First-principles data

Formula & Space group & Case & Theory & Result & expt. \\
\hline
AuIn$_3$Te$_5$ & R3 & - & r2SCAN+rVV10 & bulk elastic modulus 19 GPa & - \\
Ti$_2$NbCN$_2$ & P6$_3$mc & - & DFT-PBEsol & modulus of rigidity 188 GPa; E-modulus 468 GPa & - \\
SrPdO$_3$(001) & Pnma & - & r2SCAN+rVV10 & IP 5.71 eV & - \\
Ag$_3$Sn$_2$Si$_3$P$_6$ & I-43m & - & DFT-HSE06 & computed min. direct gap 0.55 eV & - \\
Nd$_2$Cu$_3$Zn$_3$Ge$_3$ & P-62m & - & DFT-r2SCAN & bulk elastic modulus 92 GPa & - \\
RuGaAl & Fdd2 & gap: HSE06, wavelength: 430, period: 100, width: 30, height: 150 & Meep, on r2SCAN with the gap of HSE06 & wire grid polarizer contrast ratio at 430 nm 31.3 dB; WGP transmittance at 430 nm 71 % & - \\
SrMo$_4$O$_8$(02-1) & P-1 & - & DFT-r2SCAN & γ$_{surf}$ 1.27 J/m^2 & - \\
PdHfO4 & Imma & - & DFT-r2SCAN & formation energy from the elements -2.06 eV/atom & - \\
NaSn3P3 & Pmc21 & temperature: 300, bands: hse06, carriers: holes, doping: 19 & strained cells' stresses (r2SCAN) & longitudinal modulus used as AMSET input 49 GPa & - \\
Pt$_4$Ge$_3$Sb$_2$Te$_3$ & P1 & - & r2SCAN+rVV10 & bulk elastic modulus 124 GPa & - \\
NiTe & R-3m & - & DFT-r2SCAN & formation energy from the elements -0.11 eV/atom & NiTe (hexagonal, P63/mmc): formation enthalpy -35.6 kJ/mol (298 K) \\
ZnBe$_4$Se$_5$ & Imm2 & temperature: 300, grain: 20 & Boltzmann equation in PET-MAD, on a structure that the potential relaxed and DFT didn't & average lattice thermal conductivity at 300 K from the Boltzmann transport equation with a machine-learned potential 29.22 W/m-K; lattice thermal conductivity along the most conductive direction at 300 K from the Boltzmann transport equation with a machine-learned potential 37.50 W/m-K; smallest eigenvalue of κ$_{lat}$ (ML potential, phonon BTE, T = 300 K) 22.03 W/m-K; ratio of maximum to minimum directional lattice thermal conductivity at 300 K from the Boltzmann transport equation with a machine learning interatomic potential 1.70; orientation-averaged phonon thermal conductivity at 300 K excluding phonon-isotope scattering (BTE with MLIP force constants) 35.41 W/m-K; mean ratio of phonon linewidth to phonon frequency at 300 K from the Boltzmann equation with MLIP force constants 0.39 % & - \\
HfWNi2B2 & Pmn21 & - & DFT-r2SCAN & calculated density 12.69 g/cc; signed distance to the hull of all other phases (positive above) 80 meV/atom; cohesion energy 6.55 eV/atom; total density of states (TDOS) at E$_F$ 0.19 per eV per atom & - \\
Al$_4$As$_2$S$_3$ & Cmc2$_1$ & wavelength: 266, thickness: 1200, diameter: 40, bias: 3, gap: HSE06, bands: semilocal & HSE06, with r2SCAN's spin-orbit correction & computed absorber energy bandgap (E$_g$) in the photodiode 3.54 eV & - \\
AlZr4Se8 & F-43m & - & r2SCAN+rVV10 & formation energy from the elements -1.45 eV/atom & - \\
SrWSiN4 & P63 & - & DD-r2SCANH with spin-orbit coupling & smallest vertical gap relative to the band gap E$_g$, both from DD-r2SCANH 0.05 eV & - \\
CaGeTe2 & Pm & - & r2SCAN+rVV10 & net magnetic moment μ 0.00 μB/atom & - \\
NaCdSb & Pnma & - & DFT-HSE06 & computed min. direct gap 0.61 eV & - \\
Na$_3$Co$_3$Ge$_4$O$_{14}$ & Cm & - & DFT-r2SCAN & net magnetic moment μ 0.00 μB/atom & - \\
CsRb$_4$SnP$_3$ & P2$_1$/c & - & DFT-HSE06 & computed bandgap energy 1.40 eV & - \\
Co$_2$NiGaSn$_2$ & Cmmm & - & DFT-r2SCAN & calculated density 8.24 g/cc; signed distance to the hull of all other phases (positive above) 66 meV/atom; cohesion energy 3.99 eV/atom; total density of states (TDOS) at E$_F$ 0.31 per eV per atom & - \\
GeTeCl$_2$ & P2$_1$/m & - & r2SCAN+rVV10, from the optical spectrum & intraband plasma energy ħω_p 2.20 eV & - \\
AgCuHgZnBr$_6$ & P2 & - & DFT-r2SCAN & electronic part of the relative permittivity at the r²SCAN level 4.33 & - \\
Cu$_2$O & Fd-3m & temperature: 600, bands: hse06, doping: 21 & Boltzmann transport with scattering in proportion to the density of states (r2SCAN's bands fitted to HSE06's, with spin-orbit coupling) & Seebeck coefficient α with DOS-proportional scattering at an n-type doping level of 10²¹ cm⁻³ and 600 K -35 μV/K; Seebeck coefficient at 600 K and a hole concentration of 10²¹ cm⁻³ with a scattering rate proportional to the density of states 54 μV/K & - \\